Crystal, Space group, Theory, Result
intermetallic La2Pd5Cu5, Pmmm, r2SCAN meta-GGA, permittivity at 633 nm (ε1) -3.3; permittivity at 633 nm (ε2) 24
titanium nickel germanide Ti5Ni2Ge, I4/mcm, r2SCAN meta-GGA, states at the Fermi level 0.95 per eV per atom
intermetallic Ba2NiPd3Sn4, P-4m2, r2SCAN meta-GGA, plasma frequency 4.20 eV; rms Fermi velocity 5.39 ×10⁵ m/s; resistivity times mean free path 16.0 ×10⁻¹⁶ Ω m²; lowest plasma frequency 2.82 eV; highest plasma frequency 4.74 eV; resistivity times mean free path along best axis 12.3 ×10⁻¹⁶ Ω m²
intermetallic LaAu2GaAl, P4/nmm, r2SCAN meta-GGA, interband ε2 (3 eV) 8.1; interband ε2 (5 eV) 8.5
TlMnSeF2, P4/mmm, r2SCAN meta-GGA, net moment 0.00 μB/atom
lithium silver bromide LiAg5Br8, I-4, r²SCAN+rVV10, reflectance (450 nm) 8 %; reflectance (550 nm) 7 %; reflectance (633 nm) 4 %; reflectance (650 nm) 4 %
AsP, C2/m, r²SCAN+rVV10, nearest neighbours (P–P) 2.28 Å; nearest neighbours (As–P) 2.37 Å
intermetallic Ba3Pd3Au, C2/m, r2SCAN meta-GGA, states at the Fermi level 0.30 per eV per atom
sodium platinum fluoride Na6PtF12, P-1, r²SCAN shifted to the HSE06 gap, calculated onset above band gap 0.02 eV; onset of direct absorption at 10 per μm 2.16 eV; direct absorption at 589 nm 0.00 per μm; efficiency of an ideal solar cell 0.5 μm thick by direct absorption 18.3 %
intermetallic Cu2HfAl, P63/mmc, r2SCAN meta-GGA, permittivity at 633 nm (ε1) 6.3; permittivity at 633 nm (ε2) 21
CaY4Pt5, P4/mmm, r2SCAN meta-GGA, elastic constant (C11) 160 GPa; elastic constant (C12) 79.2 GPa; elastic constant (C13) 75.2 GPa; elastic constant (C33) 158 GPa; elastic constant (C44) 37.2 GPa; elastic constant (C66) 40.8 GPa
C12H10N2O, Pc, r²SCAN+rVV10, mean Bader basin volume (C) 10.1 Å³; mean Bader basin volume (H) 5.8 Å³; mean Bader basin volume (O) 18.3 Å³; mean Bader basin volume (N) 14.9 Å³
intermetallic NiRh4Al5, P4/mmm, r2SCAN meta-GGA, plasma frequency 4.68 eV; rms Fermi velocity 5.86 ×10⁵ m/s; resistivity times mean free path 16.1 ×10⁻¹⁶ Ω m²; lowest plasma frequency 4.00 eV; highest plasma frequency 4.99 eV; resistivity times mean free path along best axis 14.4 ×10⁻¹⁶ Ω m²
(NH4)2PO3F·H2O, P21/c, r²SCAN+rVV10, electron density of states mass 0.54 m_e; effective density of conduction states at 300 K 1e+19 per cm³; distance to the next conduction band 0.80 eV; hole density of states mass 24 m_e; effective density of valence states at 300 K 3e+21 per cm³; distance to the next valence band 0.00 eV
intermetallic Hf2Ni2Sn, P4/mbm, r2SCAN meta-GGA, states at Fermi level with spin-orbit coupling 0.37 per eV per atom
intermetallic MnFeIr6, P4/mmm, r2SCAN meta-GGA, states at the Fermi level per eV per atom of its element (Mn 3d) 0.52; states at the Fermi level per eV per atom of its element (Fe 3d) 0.49; states at the Fermi level per eV per atom of its element (Ir 5d) 0.86